Calculations on AuZr₂Y [P4mm] (in the YZr₂Ni lattice) with PBEsol yield a density of states N(E) averaged over approximately EF ± 0.2 eV of 0.919 states/eV per atom, a mean magnitude of the group velocity on the Fermi surface of 2.978 10⁵ m/s, a direction-averaged ωp of 4.015 eV, an intraband plasma frequency ωp (E ∥ ab) of 4.168 eV, a free-carrier plasma energy in the c direction of 3.690 eV and a direction-averaged resistivity scaling figure of merit (ρ0λ) of 12.28 10⁻¹⁶ Ω m².
Calculations on HfLu₂O₅ [C2/c] with SevenNet-0 (machine-learned potential) yield an atomic volume of 13.7 Å³ per atom.
With HSE06, we obtain for CsIF₂ [P6₃/mmc] a cell length a of 4.963 Å, a crystal density of 3.606 g/cm3 and an average nearest-neighbor distance ⟨dNN⟩ of 2.338 Å.
Calculations on CuAgSr₂S₄ [C2/m] with HSE06 yield an atomic volume of 24.1 Å³ per atom.
Calculations on ordered Ba₂Mg₀.₅Zn₀.₅ [P4/mmm] with HISS yield an atomic volume of 48.0 Å³ per atom.
Calculations on Pt₃IrCa₂ [R-3m] with PET-OMat-S (machine-learned potential) (remark: without LO-TO splitting) yield a highest-frequency Γ mode without LO–TO splitting of 216 cm⁻¹.
With LDA, we obtain for Sc₃YO₈ [Cm] a calculated minimum direct energy gap of 3.446 eV.
Calculations on Ti4TaV3Mn2 [Amm2] (+3% uniaxial strain along [100]) with PET-OMAD-S (machine-learned potential) yield a frequency of the lowest Γ-point optical mode (negative values denote imaginary frequencies) of 28.71 cm⁻¹.
Calculations on FeLa₃Sb [P4mm] with PET-OMat-S (machine-learned potential) yield a frequency of the lowest Γ-point optical mode (negative values denote imaginary frequencies) of 49.88 cm⁻¹.
Calculations on ordered LiBa₀.₅Sr₀.₅As [P-3m1] with r2SCAN yield a heat of formation of -1.21 eV/atom.
With PBEsol, we obtain for AlWS₃O [P-1] a density of states N(E) averaged over approximately EF ± 0.4 eV of 0.340 states/eV per atom, an isotropic shear modulus μ (Hill approximation) of 44.18 GPa, a VRH-averaged elastic modulus E of 105.7 GPa, a highest Γ-point phonon frequency of the simulation cell of 698.0 cm⁻¹, a Poisson's ratio (Hill) of 0.196 and an isotropic aggregate VP of 4.756 km/s.
With LDA, we obtain for Ga3AlSbP3 [Pm] (remark: doubtful: it includes the strain energy of another functional's geometry) a heat of formation of -0.32 eV/atom.